Simulation summary

| formula | space group | theory | result | observed |
|---|---|---|---|---|
| GaSiO3 | P-31m | HSE06 | theoretical smallest direct band-gap energy E<sub>g</sub>,dir 5.44 eV | - |
| SnSc<sub>2</sub>O<sub>5</sub> | C2/c | HSE06 | theoretical smallest direct band-gap energy E<sub>g</sub>,dir 4.23 eV | - |
| AlSe | P6<sub>3</sub>/mmc | HSE06+D3 | theoretical smallest direct band-gap energy E<sub>g</sub>,dir 3.05 eV; bandgap calculated with spin–orbit coupling (SOC) 1.60 eV; ρ 3.68 g/cm³; signed distance to the hull of all other phases (positive above) 40 meV/atom | - |
| Sc2(CN2)3 | R-3c | HSE06 | theoretical smallest direct band-gap energy E<sub>g</sub>,dir 4.75 eV; ρ 2.34 g/cm³; signed distance to the hull of all other phases (positive above) -26 meV/atom | - |
| CdMg<sub>2</sub>Te<sub>3</sub> | Cc | HSE06 | theoretical smallest direct band-gap energy E<sub>g</sub>,dir 2.65 eV; bandgap calculated with spin–orbit coupling (SOC) 2.36 eV | - |
| ZnC2Se2O6F6 | R-3 | HSE06+D3 | theoretical smallest direct band-gap energy E<sub>g</sub>,dir 5.98 eV; bandgap calculated with spin–orbit coupling (SOC) 5.71 eV; ρ 3.12 g/cm³; signed distance to the hull of all other phases (positive above) 408 meV/atom | - |
| GeO | P2<sub>1</sub>2<sub>1</sub>2<sub>1</sub> | HSE06 | theoretical smallest direct band-gap energy E<sub>g</sub>,dir 1.67 eV | - |
| defect chalcopyrite Ga<sub>2</sub>CdTe<sub>4</sub> | I-4 | HSE06 | theoretical smallest direct band-gap energy E<sub>g</sub>,dir 2.00 eV; bandgap calculated with spin–orbit coupling (SOC) 1.69 eV | - |
| double perovskite TaCrSr<sub>2</sub>O<sub>6</sub> | - | HSE06 | theoretical smallest direct band-gap energy E<sub>g</sub>,dir 4.11 eV; ρ 6.84 g/cm³; signed distance to the hull of all other phases (positive above) -51 meV/atom | - |
| InGaTeSe | P-6m2 | HSE06 | theoretical smallest direct band-gap energy E<sub>g</sub>,dir 1.09 eV; bandgap calculated with spin–orbit coupling (SOC) 0.97 eV | - |
| α-quartz GeO2 | P3121 | HSE06 | theoretical smallest direct band-gap energy E<sub>g</sub>,dir 5.53 eV | band gap 6.6 eV (hexagonal, quartz type) |
| Ga<sub>2</sub>Ca<sub>2</sub>O<sub>5</sub> | Ima2 | r²SCAN+rVV10 | theoretical smallest direct band-gap energy E<sub>g</sub>,dir 2.99 eV | - |
| HgCuF<sub>4</sub> | I4/mcm | HSE06 | theoretical smallest direct band-gap energy E<sub>g</sub>,dir 3.86 eV | - |
| CuBe2GaTe4 | I-42m | HSE06 | theoretical smallest direct band-gap energy E<sub>g</sub>,dir 2.31 eV; bandgap calculated with spin–orbit coupling (SOC) 1.37 eV | - |
| MnLiO<sub>2</sub> | Pmmn | HSE06 | theoretical smallest direct band-gap energy E<sub>g</sub>,dir 3.57 eV; ρ 4.25 g/cm³; signed distance to the hull of all other phases (positive above) -46 meV/atom | density 4.2 g/cm³ (orthorhombic) |
| Y2SnI2 | R-3m | HSE06 | theoretical smallest direct band-gap energy E<sub>g</sub>,dir 0.89 eV | - |
| CdAg<sub>2</sub>GeTeSe<sub>3</sub> | Cm | HSE06 | theoretical smallest direct band-gap energy E<sub>g</sub>,dir 0.70 eV; bandgap calculated with spin–orbit coupling (SOC) 0.62 eV | - |
| InZn<sub>2</sub>PN<sub>4</sub> | Pc | HSE06 | theoretical smallest direct band-gap energy E<sub>g</sub>,dir 3.07 eV; bandgap calculated with spin–orbit coupling (SOC) 2.98 eV | - |
| VTiI<sub>6</sub> | P-31m | HSE06 | theoretical smallest direct band-gap energy E<sub>g</sub>,dir 1.38 eV; bandgap calculated with spin–orbit coupling (SOC) 1.27 eV | - |
| KNbS2 | P63/mmc | HSE06 | theoretical smallest direct band-gap energy E<sub>g</sub>,dir 1.60 eV; bandgap calculated with spin–orbit coupling (SOC) 1.28 eV | - |
| RuAsTe | P2<sub>1</sub>/c | HSE06 | theoretical smallest direct band-gap energy E<sub>g</sub>,dir 1.86 eV; bandgap calculated with spin–orbit coupling (SOC) 1.62 eV | - |
| CoAsS | P2<sub>1</sub>3 | HSE06 | theoretical smallest direct band-gap energy E<sub>g</sub>,dir 2.09 eV; bandgap calculated with spin–orbit coupling (SOC) 1.72 eV | CoAsS (cobaltite, Pca21): band gap 0.5 eV |
| SnZn<sub>2</sub>SiAs<sub>4</sub> | I-4 | r²SCAN+rVV10 | theoretical smallest direct band-gap energy E<sub>g</sub>,dir 1.03 eV | - |
| Zr<sub>7</sub>MgSrO<sub>16</sub> | P1 | r²SCAN0 | theoretical smallest direct band-gap energy E<sub>g</sub>,dir 6.57 eV; ρ 5.40 g/cm³; signed distance to the hull of all other phases (positive above) 68 meV/atom | - |